{"formula": "MnFeCoNi", "sg": "Pmm2", "case": "-0.8% uniaxial strain along [100]", "xc": "MACE-MPA-0 (machine-learned potential)", "E_strained − E_unstrained [meV per atom]": 0.292, "longitudinal stress in uniaxial tension (+) or compression (−) [GPa]": -1.044}
{"formula": "CaCoO2", "sg": "P4/mmm", "case": "+1.6% uniaxial deformation along [100]", "xc": "SevenNet-l3i5 (machine-learned potential)", "E_strained − E_unstrained [meV per atom]": 0.551, "longitudinal stress in uniaxial tension (+) or compression (−) [GPa]": 0.928}
{"formula": "Ge5Si11", "sg": "Pm", "case": "under biaxial strain of +1% in the (001) plane", "xc": "Tersoff (force field)", "E_strained − E_unstrained [meV per atom]": 2.620, "mean in-plane stress σ_∥ (positive = tensile) [GPa]": 1.995}
{"formula": "AlGaO6Sc2", "sg": "P-6m2", "case": "-1.2% uniaxial deformation along [11-20]", "xc": "PBEsol", "E_strained − E_unstrained [meV per atom]": 1.175, "longitudinal stress in uniaxial tension (+) or compression (−) [GPa]": -2.768}
{"formula": "GeN8Si5", "sg": "Pm", "case": "+0.8% uniaxial deformation along [100]", "xc": "CHGNet 0.3.0 (machine-learned potential)", "E_strained − E_unstrained [meV per atom]": 0.443, "longitudinal stress in uniaxial tension (+) or compression (−) [GPa]": 1.606}
{"formula": "C3NTi4", "sg": "R-3m", "case": "under biaxial strain of -0.75% in the (0001) plane", "xc": "MACE-MPA-0 (machine-learned potential)", "E_strained − E_unstrained [meV per atom]": 2.139, "mean in-plane stress σ_∥ (positive = tensile) [GPa]": -4.580}
{"formula": "GeNi2Si", "sg": "P21", "case": "under biaxial strain of +2.4% in the (001) plane", "xc": "MACE-MPA-0 (machine-learned potential)", "E_strained − E_unstrained [meV per atom]": 7.191, "mean in-plane stress σ_∥ (positive = tensile) [GPa]": 3.858}
{"formula": "KMoS2", "sg": "P-1", "case": "-2% uniaxial deformation along [100]", "xc": "PBEsol", "E_strained − E_unstrained [meV per atom]": 3.597, "longitudinal stress in uniaxial tension (+) or compression (−) [GPa]": -2.869}
{"formula": "AgAlTe2", "sg": "Pm", "case": "-1.5% uniaxial deformation along [100]", "xc": "PET-OMat-S (machine-learned potential)", "E_strained − E_unstrained [meV per atom]": 0.429, "longitudinal stress in uniaxial tension (+) or compression (−) [GPa]": -0.309}
{"formula": "GaIn3Se4", "sg": "I422", "case": "under biaxial strain of +2.4% in the (110) plane", "xc": "PET-MAD-S 1.6 (machine-learned potential)", "E_strained − E_unstrained [meV per atom]": 5.620, "mean in-plane stress σ_∥ (positive = tensile) [GPa]": 1.336}
{"formula": "BiITe", "case": "nanosheet, isotropic in-plane strain of +2%", "xc": "PBEsol", "E_strained − E_unstrained [meV per atom]": 4.330, "mean in-plane 2D stress (positive = tensile) [N/m]": 0.673}
{"formula": "AlO4Ta", "sg": "C2/m", "case": "under biaxial strain of -3.6% in the (001) plane", "xc": "PET-OMAD-S (machine-learned potential)", "E_strained − E_unstrained [meV per atom]": 40.42, "mean in-plane stress σ_∥ (positive = tensile) [GPa]": -15.89}
{"formula": "Ge3Si3N8", "sg": "R-3m", "case": "+1.2% uniaxial strain along [1-100]", "xc": "PET-OMat-S (machine-learned potential)", "E_strained − E_unstrained [meV per atom]": 2.149, "longitudinal stress in uniaxial tension (+) or compression (−) [GPa]": 6.028}
{"formula": "HfO5Ti2", "sg": "Cm", "case": "under biaxial strain of +1.2% in the (001) plane", "xc": "MACE-MPA-0 (machine-learned potential)", "E_strained − E_unstrained [meV per atom]": 1.654, "mean in-plane stress σ_∥ (positive = tensile) [GPa]": 1.795}
{"formula": "Ba2O6PbZr", "sg": "P4/mmm", "case": "+1% uniaxial deformation along [001]", "xc": "PBEsol", "E_strained − E_unstrained [meV per atom]": 1.100, "longitudinal stress in uniaxial tension (+) or compression (−) [GPa]": 2.279}
{"formula": "GeSi4", "sg": "R3m", "case": "shear strain of +2.25% between the [11-20] and [1-100] directions", "xc": "PET-OMat-S (machine-learned potential)", "E_strained − E_unstrained [meV per atom]": 2.123, "shear stress [GPa]": 1.412}
{"formula": "GaSe", "case": "nanosheet, isotropic in-plane strain of +1.5%", "xc": "SCAN", "E_strained − E_unstrained [meV per atom]": 4.804, "mean in-plane 2D stress (positive = tensile) [N/m]": 1.698}
{"formula": "Ni2Cu3", "sg": "C2/m", "case": "+1.2% biaxial strain in the (001) plane", "xc": "EAM (force field)", "E_strained − E_unstrained [meV per atom]": 2.106, "mean in-plane stress σ_∥ (positive = tensile) [GPa]": 2.348}
{"formula": "GaIn3N4", "sg": "Pm", "case": "under biaxial strain of +1.5% in the (001) plane", "xc": "LDA", "E_strained − E_unstrained [meV per atom]": 4.622, "mean in-plane stress σ_∥ (positive = tensile) [GPa]": 3.846}
{"formula": "2H delafossite AlCuO2", "case": "-3% uniaxial deformation along [0001]", "xc": "CHGNet 0.3.0 (machine-learned potential)", "E_strained − E_unstrained [meV per atom]": 11.99, "longitudinal stress in uniaxial tension (+) or compression (−) [GPa]": -12.76}
{"formula": "Mg2O8Ti3", "sg": "P63mc", "case": "+1.5% uniaxial deformation along [0001], cell otherwise fixed", "xc": "rigid-ion Morse (force field)", "E_strained − E_unstrained [meV per atom]": 1.323, "longitudinal stress in uniaxial tension (+) or compression (−) [GPa]": 2.493}
{"formula": "gray tin (Sn)", "case": "+1.6% uniaxial deformation along [001], cell otherwise fixed", "xc": "PET-OMAD-S (machine-learned potential)", "E_strained − E_unstrained [meV per atom]": 1.682, "longitudinal stress in uniaxial tension (+) or compression (−) [GPa]": 0.917}
{"formula": "BrCl2Na3", "sg": "P-6m2", "case": "under biaxial strain of -3% in the (0001) plane", "xc": "PW91", "E_strained − E_unstrained [meV per atom]": 7.656, "mean in-plane stress σ_∥ (positive = tensile) [GPa]": -1.742}
{"formula": "BN", "case": "nanosheet, isotropic in-plane strain of +2%", "xc": "rev-vdW-DF2", "E_strained − E_unstrained [meV per atom]": 22.51, "mean in-plane 2D stress (positive = tensile) [N/m]": 6.460}